Calculated properties

CrNiP (Pnma), (010) surface, 3.5 Å film; PBEsol+DMFT (remark: not the ground state); largest lasting magnetic moment of any d shell in the paramagnetic regime 3.410 μ_B; largest instantaneous d-shell magnetic moment 3.675 μ_B
ZnCoFeTi3 (I4/mmm); PBEsol+DMFT; largest lasting magnetic moment of any d shell in the paramagnetic regime 0.516 μ_B; largest instantaneous d-shell magnetic moment 1.746 μ_B; QP mass enhancement 1.603
Ta4Nb2C3 (P3m1); PBEsol+DMFT; largest lasting magnetic moment of any d shell in the paramagnetic regime 0.044 μ_B; largest instantaneous d-shell magnetic moment 1.680 μ_B
Ni2MgSb (110) surface (Fm-3m), 8.6 Å film; PBEsol+DMFT; largest lasting magnetic moment of any d shell in the paramagnetic regime 0.074 μ_B; largest instantaneous d-shell magnetic moment 0.899 μ_B; QP mass enhancement 1.284
Ni2Pt3Co (Cmmm); PBEsol+DMFT; largest lasting magnetic moment of any d shell in the paramagnetic regime 1.276 μ_B; largest instantaneous d-shell magnetic moment 1.799 μ_B; QP mass enhancement 2.123
Al4GaRhSc (P4/mmm), In_Al, 1 in 16; PBEsol+DMFT; largest lasting magnetic moment of any d shell in the paramagnetic regime 0.020 μ_B; largest instantaneous d-shell magnetic moment 1.089 μ_B
TiWSiGe3 (C2); PBEsol+DMFT; largest lasting magnetic moment of any d shell in the paramagnetic regime 0.093 μ_B; largest instantaneous d-shell magnetic moment 1.631 μ_B; QP mass enhancement 1.064
L10 FeNi (P4/mmm), (110) surface, 3.5 Å film; PBEsol+DMFT; largest lasting magnetic moment of any d shell in the paramagnetic regime 2.632 μ_B; largest instantaneous d-shell magnetic moment 2.809 μ_B
Pt5Pd3Cr2 (Pm); PBEsol+DMFT (remark: not the ground state); largest lasting magnetic moment of any d shell in the paramagnetic regime 3.751 μ_B; largest instantaneous d-shell magnetic moment 3.949 μ_B
W5Nb4 (100) surface (I4/mmm), 4.8 Å film; PBEsol+DMFT; largest lasting magnetic moment of any d shell in the paramagnetic regime 0.194 μ_B; largest instantaneous d-shell magnetic moment 1.794 μ_B; QP mass enhancement 1.048
Ru2Al3 (I4/mmm), Pt substituting for Al (next to 6 Al and 8 Ru), 3.7% Pt; PBEsol+DMFT; largest lasting magnetic moment of any d shell in the paramagnetic regime 0.050 μ_B; largest instantaneous d-shell magnetic moment 1.398 μ_B
Ir5V (Amm2); PBEsol+DMFT; largest lasting magnetic moment of any d shell in the paramagnetic regime 0.120 μ_B; largest instantaneous d-shell magnetic moment 1.831 μ_B; QP mass enhancement 1.038
MnSe (manganese(II) selenide) (I-4m2), Se_i^0, 32-atom cell; PBEsol+DMFT; largest lasting magnetic moment of any d shell in the paramagnetic regime 4.761 μ_B; largest instantaneous d-shell magnetic moment 4.786 μ_B
NiI3 (P321); PBEsol+DMFT; largest lasting magnetic moment of any d shell in the paramagnetic regime 0.299 μ_B; largest instantaneous d-shell magnetic moment 1.024 μ_B; QP mass enhancement 1.264
SnTiSe2Te2 (P2/m), 2D form, 1 layer; PBEsol+DMFT; largest lasting magnetic moment of any d shell in the paramagnetic regime 0.075 μ_B; largest instantaneous d-shell magnetic moment 1.465 μ_B; QP mass enhancement 1.058
Cr2Ti2C3 (10-11) surface (R-3m), 5.1 Å film; PBEsol+DMFT; largest lasting magnetic moment of any d shell in the paramagnetic regime 0.800 μ_B; largest instantaneous d-shell magnetic moment 2.062 μ_B; QP mass enhancement 1.457
Sn3FeCa (100) surface (I4mm), 4.7 Å film; PBEsol+DMFT; largest lasting magnetic moment of any d shell in the paramagnetic regime 1.981 μ_B; largest instantaneous d-shell magnetic moment 2.365 μ_B
CoFe4 (010) surface (Fmmm), 4.0 Å film; PBEsol+DMFT; largest lasting magnetic moment of any d shell in the paramagnetic regime 2.323 μ_B; largest instantaneous d-shell magnetic moment 2.643 μ_B
B2 cobalt monosilicide, Mo_Co, 1 in 16; PBEsol+DMFT; largest lasting magnetic moment of any d shell in the paramagnetic regime 0.413 μ_B; largest instantaneous d-shell magnetic moment 1.622 μ_B
Co5B2P (Fmmm), Pd_Co (4-fold site), 1 in 20; PBEsol+DMFT; largest lasting magnetic moment of any d shell in the paramagnetic regime 0.383 μ_B; largest instantaneous d-shell magnetic moment 1.471 μ_B
V2MgO4 (I4_1/amd); PBEsol+DMFT; largest lasting magnetic moment of any d shell in the paramagnetic regime 1.917 μ_B; largest instantaneous d-shell magnetic moment 2.138 μ_B
SnAgPd2 (110) surface (Fm-3m), 6.8 Å film; PBEsol+DMFT; largest lasting magnetic moment of any d shell in the paramagnetic regime 0.019 μ_B; largest instantaneous d-shell magnetic moment 0.658 μ_B; QP mass enhancement 1.015
spinel GeCu2O4 (I41/amd), Ni substituting for Cu, 1 in 8; PBEsol+DMFT (remark: not the ground state); largest lasting magnetic moment of any d shell in the paramagnetic regime 1.866 μ_B; largest instantaneous d-shell magnetic moment 1.901 μ_B
Al2Ni2CoTi (Cmmm); PBEsol+DMFT; largest lasting magnetic moment of any d shell in the paramagnetic regime 0.164 μ_B; largest instantaneous d-shell magnetic moment 1.601 μ_B; QP mass enhancement 1.258